hexagonal AgBaP in P63/mmc, #194 by r2SCAN+rVV10 -> computed direct gap E_g^dir 0.83 eV
GdRh2SiB in I4mm by DFT-r2SCAN -> volume per atom 14.8 Å³ per atom
cubic Li11Pt5 in Pm-3m, #221 by DFT-r2SCAN -> net magnetization 0.00 μB/atom
trigonal N3NiTi2 in P-3m1, #164 by r2SCAN+rVV10 -> maximum local magnetic moment 1.47 μ_B, net magnetization 0.00 T, spin polarization ratio at the Fermi energy (absolute value) 0.0 %, FM stabilisation energy against the most favourable competing order -30 meV per magnetic atom
RbICl in R-3 by DFT-PBE -> net magnetization 0.00 μB/atom
rhombohedral Po3Sb2 in R-3m, #166 by r2SCAN+D4 -> net magnetization 0.00 μB/atom
CaMg2TeO6 in R3 by DFT-r2SCAN -> ε_∞ (r2SCAN) 3.36
orthorhombic C2LuRe in Pnma, #62 by DFT-r2SCAN -> net magnetization 0.00 μB/atom
rhombohedral CFePd6 in R-3, #148 by DFT-r2SCAN -> maximum local magnetic moment 3.54 μ_B, net magnetization 0.39 T, spin polarization ratio at the Fermi energy (absolute value) 20 %, FM stabilisation energy against the most favourable competing order 87 meV per magnetic atom
KTbO2 in R-3m by DFT-r2SCAN -> heat of formation -3.02 eV/atom
cubic NiTiZn2 in Fm-3m, #225 by DFT-r2SCAN -> D_calc 7.51 g cm⁻³, decomposition energy (negative if stable) 93 meV per atom, energy of cohesion 3.31 eV/atom, electronic density of states at the Fermi level N(E_F) 0.49 per eV per atom
triclinic Cu5LuS4 in P-1, #2, no spin by DFT-PBE -> heat of formation -0.59 eV/atom